Sr2NbWN5 [Cmc21]; r2SCAN (remark: signs depend on the cell's orientation); piezoelectric coefficient d15: 2.6 pC/N; piezoelectric coefficient d24: 2.7 pC/N; piezoelectric coefficient d31: -3.7 pC/N; piezoelectric coefficient d32: 2.7 pC/N; piezoelectric coefficient d33: 1.6 pC/N
Sr3B6O11F2 [P21]; r2SCAN (remark: signs depend on the cell's orientation); piezoelectric coefficient d14: 2.9 pC/N; piezoelectric coefficient d16: -4.1 pC/N; piezoelectric coefficient d21: 1.8 pC/N; piezoelectric coefficient d22: 0.4 pC/N; piezoelectric coefficient d23: -3.4 pC/N; piezoelectric coefficient d25: -0.1 pC/N
Na5Nd4Ge4O16F [I-4]; r2SCAN (remark: signs depend on the cell's orientation); piezoelectric coefficient d14: -1.3 pC/N; piezoelectric coefficient d15: -1.1 pC/N; piezoelectric coefficient d31: -1.3 pC/N; piezoelectric coefficient d36: -5.5 pC/N
IrAsS [Pca21]; r2SCAN (remark: signs depend on the cell's orientation); piezoelectric coefficient d15: -0.8 pC/N; piezoelectric coefficient d24: 0.4 pC/N; piezoelectric coefficient d31: -0.1 pC/N; piezoelectric coefficient d32: 0.4 pC/N; piezoelectric coefficient d33: 0.2 pC/N
Ti3Pt4Bi2Sb2 [I-42m]; r2SCAN (remark: signs depend on the cell's orientation); piezoelectric coefficient d14: -7.2 pC/N; piezoelectric coefficient d36: -6.1 pC/N
Cu2ZnSiTe2S2 [C2]; r2SCAN (remark: signs depend on the cell's orientation); piezoelectric coefficient d34: 0.0 pC/N; piezoelectric coefficient d36: 0.0 pC/N
Ag2GeS3 [Cmc21]; r2SCAN (remark: signs depend on the cell's orientation); piezoelectric coefficient d15: -13.8 pC/N; piezoelectric coefficient d24: -14.1 pC/N; piezoelectric coefficient d31: -3.7 pC/N; piezoelectric coefficient d32: -2.5 pC/N; piezoelectric coefficient d33: 3.9 pC/N
YBiO3 [R3c]; r2SCAN (remark: signs depend on the cell's orientation); piezoelectric coefficient d15: -124 pC/N; piezoelectric coefficient d22: -57.3 pC/N; piezoelectric coefficient d31: -17.4 pC/N; piezoelectric coefficient d33: -19.8 pC/N
Ca2MnVO7 [Cm]; r²SCAN+U and HSE06 (remark: signs depend on the cell's orientation); piezoelectric coefficient d31: -1.1 pC/N; piezoelectric coefficient d32: 1.2 pC/N; piezoelectric coefficient d33: 0.2 pC/N; piezoelectric coefficient d35: -1.5 pC/N
CoIn2GeO6 [R3]; r²SCAN+U and HSE06 (remark: signs depend on the cell's orientation); piezoelectric coefficient d11: -1.0 pC/N; piezoelectric coefficient d14: 2.4 pC/N; piezoelectric coefficient d15: -3.7 pC/N; piezoelectric coefficient d22: 0.0 pC/N; piezoelectric coefficient d31: 0.0 pC/N; piezoelectric coefficient d33: -8.6 pC/N
W3MoSe8 [P-6m2]; r²SCAN+rVV10 and r²SCAN (remark: signs depend on the cell's orientation); piezoelectric coefficient d22: -0.3 pC/N
TbPtSb [F-43m]; r2SCAN (remark: signs depend on the cell's orientation); piezoelectric coefficient d14: 6.3 pC/N